Computed values

At the DFT-LDA level, Zr3Fe(110) (space group P4/mmm) (4.5 Å thick film) (remark: doubtful) shows a largest spin moment on one atom of 0.000 μB. At the EV93 level, a neutral K vacancy in RbKNaSb (space group F-43m) (32-atom cell) shows a largest spin moment on one atom of 0.052 μB.